Relaxed structures from a DFT study of Mg on Hf's site in HfZrO4 (Pc); polar orthorhombic phase, Hf and Zr in alternate (001) planes

They can include metastable forms, forms that only their symmetry keeps from distorting, and reference structures, such as a clean host or a free molecule. Many lattices were held, and may come from another functional. Learned potentials proposed many of the starting structures, and made any amorphous part.

A supercell with the defect (15 Hf, 1 Mg, 64 O and 16 Zr atoms, charge -1, net moment 1 μB), relaxed in r2SCAN:
96
Lattice="10.5309 0 -0.0159 -0.0154 5.0511 10.1562 5.2654 -10.1022 -0.008" pbc="T T T"
Hf 5.449 -8.934 -0.005
Hf 8.071 -6.217 -0.004
Hf 5.435 -3.889 -0.004
Hf 10.719 -3.877 -0.014
Hf 2.826 -1.179 0
O 11.955 -5.253 1.218
O 4.041 -4.878 1.244
O 9.318 -4.848 1.25
O 6.689 -0.195 1.247
O 6.681 -5.239 1.261
O 1.425 -0.191 1.258
O 4.058 0.193 1.261
O 9.324 0.183 1.26
O 5.946 -7.937 1.813
O 11.222 -7.944 1.817
O 8.579 -7.208 1.818
O 13.845 -7.234 1.755
O 5.93 -2.892 1.824
O 11.217 -2.882 1.792
O 3.312 -2.162 1.831
O 8.567 -2.159 1.826
Zr 10.389 -6.208 2.511
Zr 7.722 -3.874 2.533
Zr 5.093 -1.188 2.547
Zr 10.373 -1.205 2.531
Zr 2.459 1.191 2.528
Zr 7.751 1.172 2.485
Zr 5.053 -6.235 2.574
Zr 13.015 -3.911 2.555
O 11.678 -5.152 3.727
O 6.486 -5.259 3.82
O 9.091 -4.883 3.806
O 3.901 -4.803 3.801
O 1.197 -0.173 3.817
O 6.483 -0.149 3.809
O 3.837 0.199 3.822
O 9.076 0.192 3.816
O 12.419 -7.803 4.337
O 15.03 -7.288 4.318
O 7.189 -7.906 4.366
O 9.88 -7.248 4.363
O 7.156 -2.862 4.356
O 12.437 -2.841 4.36
O 4.555 -2.15 4.397
O 9.799 -2.193 4.357
Hf 8.059 -6.208 5.072
Hf 5.398 -3.902 5.062
Hf 10.715 -3.903 5.061
Hf 2.79 -1.173 5.083
Hf 8.064 -1.19 5.068
Hf 5.411 1.133 5.102
Hf 10.681 1.186 5.064
Mg 13.407 -6.181 5.186
O 6.677 -5.242 6.324
O 11.914 -5.237 6.309
O 9.294 -4.85 6.322
O 6.683 -0.189 6.321
O 11.948 -0.185 6.326
O 4.041 0.187 6.341
O 9.317 0.187 6.328
O 14.592 -4.83 6.358
O 5.953 -2.886 6.897
O 11.211 -2.878 6.884
O 3.302 -2.158 6.904
O 8.573 -2.16 6.895
O 5.928 2.132 6.916
O 0.688 2.172 6.887
O 3.324 2.89 6.881
O 8.589 2.878 7.007
Zr 10.394 -6.222 7.571
Zr 15.599 -6.23 7.592
Zr 7.726 -3.874 7.608
Zr 12.995 -3.91 7.56
Zr 5.1 -1.199 7.615
Zr 10.368 -1.184 7.603
Zr 2.463 1.194 7.611
Zr 7.739 1.199 7.621
O 11.759 -5.256 8.878
O 6.49 -5.24 8.887
O 9.13 -4.86 8.881
O 14.379 -4.855 8.896
O 6.479 -0.204 8.896
O 11.752 -0.186 8.868
O 3.85 0.192 8.884
O 9.121 0.191 8.892
O 12.426 -2.873 9.43
O 4.541 -2.193 9.434
O 1.91 2.189 9.44
O 4.543 2.864 9.449
O 7.174 -2.867 9.451
O 9.802 -2.184 9.45
O 7.171 2.167 9.48
O 9.82 2.879 9.483
Hf 10.7 -3.883 10.132
Hf 13.327 -1.18 10.111
Hf 8.069 3.866 10.142

A supercell with the defect (15 Hf, 1 Mg, 64 O and 16 Zr atoms, charge -1, net moment 1 μB), relaxed in HSE06:
96
Lattice="10.5309 0 -0.0159 -0.0154 5.0511 10.1562 5.2654 -10.1022 -0.008" pbc="T T T"
Hf 5.451 -8.931 0.005
Hf 10.712 -8.928 -0.015
Hf 8.068 -6.221 0.002
Hf 5.431 -3.886 0.006
Hf 10.718 -3.873 -0.005
Hf 2.827 -1.184 0.011
Hf 8.084 -1.195 -0.01
O 11.965 -5.241 1.224
O 6.702 -0.188 1.247
O 6.697 -5.223 1.263
O 4.052 -4.893 1.254
O 9.328 -4.857 1.253
O 1.438 -0.179 1.264
O 4.073 0.179 1.271
O 9.334 0.172 1.267
O 13.856 -7.252 1.749
O 5.959 -7.922 1.799
O 11.24 -7.929 1.812
O 8.591 -7.225 1.8
O 5.94 -2.876 1.812
O 11.228 -2.867 1.78
O 3.325 -2.178 1.819
O 8.578 -2.173 1.813
Zr 10.38 -6.207 2.517
Zr 7.718 -3.871 2.541
Zr 10.37 -1.213 2.544
Zr 2.455 1.195 2.539
Zr 7.754 1.159 2.472
Zr 5.053 -6.243 2.593
Zr 13.014 -3.91 2.563
Zr 5.089 -1.192 2.561
O 11.662 -5.139 3.721
O 6.478 -5.243 3.82
O 9.076 -4.894 3.806
O 3.894 -4.806 3.807
O 1.176 -0.16 3.818
O 6.459 -0.121 3.807
O 3.815 0.183 3.828
O 9.051 0.187 3.818
O 12.422 -7.796 4.339
O 9.885 -7.254 4.345
O 15.048 -7.29 4.304
O 7.145 -2.843 4.337
O 12.427 -2.831 4.342
O 9.789 -2.202 4.343
O 7.193 -7.902 4.351
O 4.546 -2.158 4.386
Hf 8.061 -6.218 5.078
Hf 5.399 -3.898 5.069
Hf 10.716 -3.9 5.07
Hf 2.783 -1.181 5.095
Hf 8.06 -1.19 5.08
Hf 5.384 1.136 5.118
Hf 10.681 1.202 5.071
Mg 13.434 -6.169 5.208
O 6.691 -5.232 6.328
O 11.925 -5.219 6.318
O 9.306 -4.862 6.328
O 6.69 -0.172 6.323
O 11.959 -0.173 6.334
O 9.328 0.177 6.331
O 14.61 -4.834 6.374
O 4.047 0.172 6.354
O 5.966 -2.87 6.884
O 11.223 -2.859 6.871
O 3.313 -2.175 6.893
O 8.583 -2.175 6.881
O 0.703 2.188 6.878
O 5.94 2.15 6.903
O 3.34 2.869 6.865
O 8.609 2.859 6.997
Zr 10.391 -6.222 7.579
Zr 15.602 -6.233 7.603
Zr 7.722 -3.873 7.615
Zr 12.992 -3.907 7.573
Zr 5.095 -1.208 7.627
Zr 10.362 -1.184 7.609
Zr 2.457 1.195 7.622
Zr 7.734 1.205 7.629
O 6.477 -5.227 8.889
O 11.742 -5.243 8.88
O 9.115 -4.871 8.885
O 14.364 -4.871 8.901
O 6.461 -0.194 8.897
O 11.735 -0.176 8.871
O 3.833 0.178 8.89
O 9.103 0.179 8.892
O 7.163 -2.855 9.432
O 12.418 -2.866 9.421
O 4.531 -2.207 9.42
O 9.794 -2.194 9.434
O 1.901 2.2 9.426
O 4.535 2.852 9.433
O 7.161 2.176 9.462
O 9.813 2.867 9.47
Hf 13.326 -1.186 10.124

A supercell with the defect (15 Hf, 1 Mg, 64 O and 16 Zr atoms, charge -1, net moment 1 μB), relaxed in PBEsol:
96
Lattice="10.5309 0 -0.0159 -0.0154 5.0511 10.1562 5.2654 -10.1022 -0.008" pbc="T T T"
Hf 5.443 -8.932 -0.003
Hf 8.073 -6.217 -0.004
Hf 5.439 -3.881 -0.009
Hf 10.721 -3.875 -0.011
Hf 2.823 -1.177 -0.003
Hf 8.084 -1.173 -0.004
O 11.958 -5.25 1.23
O 4.042 -4.871 1.244
O 6.68 -5.236 1.269
O 9.321 -4.851 1.262
O 1.427 -0.188 1.266
O 6.689 -0.182 1.265
O 4.055 0.193 1.263
O 9.329 0.183 1.272
O 5.957 -7.929 1.806
O 11.217 -7.933 1.799
O 8.581 -7.211 1.813
O 13.854 -7.232 1.755
O 5.938 -2.887 1.82
O 11.223 -2.876 1.788
O 3.316 -2.168 1.824
O 8.574 -2.165 1.825
Zr 5.06 -6.22 2.547
Zr 10.386 -6.21 2.518
Zr 7.722 -3.871 2.535
Zr 5.091 -1.184 2.539
Zr 10.37 -1.198 2.528
Zr 2.463 1.187 2.519
Zr 7.738 1.199 2.535
Zr 13.011 -3.91 2.56
O 11.665 -5.147 3.734
O 6.48 -5.267 3.824
O 9.085 -4.874 3.812
O 3.899 -4.818 3.797
O 1.211 -0.18 3.819
O 6.486 -0.19 3.817
O 3.844 0.206 3.818
O 9.092 0.177 3.822
O 12.411 -7.853 4.312
O 15.051 -7.307 4.293
O 7.17 -7.9 4.357
O 9.82 -7.251 4.356
O 7.16 -2.879 4.358
O 12.441 -2.844 4.36
O 4.553 -2.157 4.383
O 9.801 -2.192 4.353
Hf 8.056 -6.195 5.076
Hf 5.392 -3.908 5.063
Hf 10.712 -3.895 5.063
Hf 2.807 -1.171 5.08
Hf 8.063 -1.197 5.069
Hf 5.454 1.155 5.083
Hf 10.685 1.151 5.069
Mg 13.366 -6.23 5.171
O 6.666 -5.24 6.336
O 11.903 -5.239 6.321
O 9.287 -4.846 6.33
O 6.685 -0.189 6.334
O 11.95 -0.188 6.332
O 4.048 0.196 6.341
O 9.317 0.179 6.342
O 14.586 -4.833 6.365
O 5.954 -2.878 6.891
O 11.217 -2.874 6.884
O 3.311 -2.16 6.9
O 8.579 -2.166 6.897
O 5.937 2.147 6.907
O 0.691 2.174 6.878
O 3.322 2.895 6.886
O 8.599 2.869 7.011
Zr 10.386 -6.215 7.574
Zr 15.594 -6.231 7.594
Zr 7.715 -3.872 7.61
Zr 12.993 -3.912 7.556
Zr 5.097 -1.187 7.607
Zr 10.366 -1.187 7.61
Zr 2.464 1.194 7.605
Zr 7.735 1.196 7.623
O 11.759 -5.255 8.886
O 6.485 -5.238 8.894
O 9.126 -4.857 8.883
O 14.375 -4.85 8.901
O 6.477 -0.2 8.901
O 11.751 -0.185 8.873
O 3.849 0.197 8.884
O 9.119 0.194 8.9
O 7.174 -2.866 9.445
O 12.426 -2.869 9.417
O 4.542 -2.185 9.43
O 9.801 -2.182 9.445
O 1.909 2.189 9.43
O 4.544 2.869 9.442
O 7.173 2.171 9.475
O 9.82 2.884 9.482
Hf 10.706 -3.883 10.133
Hf 13.328 -1.177 10.108

A supercell with the defect (15 Hf, 1 Mg, 64 O and 16 Zr atoms, charge -1, net moment 1 μB), relaxed in RPBE:
96
Lattice="10.5309 0 -0.0159 -0.0154 5.0511 10.1562 5.2654 -10.1022 -0.008" pbc="T T T"
Hf 8.073 -6.217 -0.012
O 11.943 -5.265 1.219
O 4.028 -4.859 1.234
O 6.663 -5.254 1.259
O 9.306 -4.838 1.251
O 1.41 -0.204 1.255
O 6.674 -0.2 1.253
O 4.04 0.206 1.253
O 9.312 0.196 1.259
O 11.203 -7.952 1.828
O 5.937 -7.947 1.832
O 8.568 -7.195 1.839
O 13.839 -7.217 1.773
O 5.922 -2.904 1.843
O 11.208 -2.896 1.813
O 3.301 -2.152 1.847
O 8.558 -2.151 1.847
Zr 5.057 -6.219 2.541
Zr 10.391 -6.205 2.51
Zr 7.72 -3.876 2.523
Zr 13.014 -3.915 2.547
Zr 5.091 -1.181 2.529
Zr 10.369 -1.199 2.519
Zr 2.46 1.186 2.51
Zr 7.739 1.192 2.513
O 11.701 -5.182 3.737
O 6.493 -5.283 3.811
O 9.106 -4.86 3.798
O 3.909 -4.804 3.785
O 1.222 -0.195 3.806
O 6.5 -0.194 3.803
O 3.856 0.221 3.806
O 9.102 0.196 3.809
O 12.44 -7.85 4.335
O 15.044 -7.276 4.329
O 9.851 -7.231 4.38
O 7.18 -2.897 4.377
O 12.461 -2.866 4.378
O 9.822 -2.172 4.375
O 4.574 -2.136 4.405
O 1.919 2.182 4.388
Hf 8.061 -6.199 5.065
Hf 5.393 -3.907 5.053
Hf 10.718 -3.903 5.051
Hf 2.803 -1.169 5.069
Hf 8.064 -1.195 5.06
Hf 5.449 1.15 5.077
Hf 10.683 1.157 5.057
Mg 13.361 -6.202 5.152
O 6.653 -5.255 6.323
O 11.897 -5.256 6.308
O 9.276 -4.834 6.318
O 14.567 -4.827 6.341
O 6.671 -0.202 6.323
O 11.932 -0.201 6.32
O 4.031 0.209 6.329
O 9.3 0.196 6.33
O 5.938 -2.897 6.916
O 11.2 -2.893 6.905
O 8.561 -2.15 6.919
O 3.293 -2.144 6.922
O 5.92 2.128 6.931
O 0.671 2.159 6.901
O 3.306 2.909 6.907
O 8.573 2.892 7.026
Zr 12.992 -3.915 7.547
Zr 10.388 -6.214 7.562
Zr 15.591 -6.226 7.577
Zr 7.717 -3.878 7.599
Zr 5.096 -1.186 7.596
Zr 10.363 -1.185 7.597
Zr 2.46 1.191 7.595
Zr 7.737 1.198 7.612
O 6.498 -5.256 8.878
O 11.772 -5.271 8.871
O 9.14 -4.844 8.869
O 14.39 -4.836 8.884
O 6.491 -0.217 8.887
O 11.762 -0.201 8.859
O 3.862 0.211 8.869
O 9.133 0.207 8.886
O 12.445 -2.892 9.44
O 4.561 -2.167 9.448
O 7.194 -2.89 9.469
O 9.82 -2.163 9.465
O 7.193 2.148 9.499
O 1.928 2.167 9.451
O 4.563 2.888 9.464
O 9.839 2.902 9.498
Hf 5.429 -3.884 10.143
Hf 10.704 -3.886 10.123
Hf 13.328 -1.177 10.096
Hf 5.423 1.166 10.137
Hf 10.704 1.173 10.134
Hf 2.807 3.874 10.143
Hf 8.069 3.877 10.139
